TiTaRu2Ga4 (P4mm); r²SCAN; calculated density: 9.329 g/cc; nearest-neighbor distance averaged over all atoms: 2.666 Å; unit-cell edge length a: 3.977 Å; unit cell dimension c: 7.987 Å; avg. 1NN shell distance (Ga site): 2.899 Å
NaFeS2 (I-42d); HSE06; calculated density: 2.541 g/cc; nearest-neighbor distance averaged over all atoms: 2.393 Å; unit-cell edge length a: 6.174 Å; unit cell dimension c: 9.803 Å; average Na-site bond length (4 nearest neighbors): 2.796 Å
Zn2In3MnS8 (R-3m); r²SCAN; calculated density: 4.491 g/cc; nearest-neighbor distance averaged over all atoms: 2.421 Å; unit-cell edge length a: 7.464 Å; unit cell dimension c: 18.09 Å; average Zn-site bond length (4 nearest neighbors): 2.367 Å
Co4AgTi5 (P4/mmm); PBEsol; calculated density: 7.172 g/cc; nearest-neighbor distance averaged over all atoms: 2.568 Å; unit-cell edge length a: 2.908 Å; unit cell dimension c: 15.96 Å; avg. 1NN shell distance (Ti site): 2.541 Å
MgHgZn2S3Se (Cm); HSE06; calculated density: 4.815 g/cc; nearest-neighbor distance averaged over all atoms: 2.405 Å; unit-cell edge length a: 14.82 Å; cell parameter along the b axis: 4.011 Å; unit cell dimension c: 6.967 Å; conventional unit-cell parameter β: 117.9 °
Rh4NiAuZn6 (I4/mmm); r²SCAN; calculated density: 10.90 g/cc; nearest-neighbor distance averaged over all atoms: 2.575 Å; unit-cell edge length a: 4.264 Å; unit cell dimension c: 17.76 Å; average Au-site bond length (8 nearest neighbors): 2.623 Å
PbRhF6 (R-3m); r²SCAN; calculated density: 6.616 g/cc; nearest-neighbor distance averaged over all atoms: 2.013 Å; unit-cell edge length a: 7.248 Å; unit cell dimension c: 7.018 Å; average Pb-site bond length (12 nearest neighbors): 2.723 Å
CuW8 (I4/mmm); r²SCAN; calculated density: 18.14 g/cc; nearest-neighbor distance averaged over all atoms: 2.714 Å; unit-cell edge length a: 9.415 Å; unit cell dimension c: 3.170 Å; average Cu-site bond length (8 nearest neighbors): 2.723 Å